Simulation summary

- Mg2CdZnSeS3 [Pm]: r2SCAN volume 23 Å³/atom
- Y2IrIn [P4/mmm]: PBEsol volume 23 Å³/atom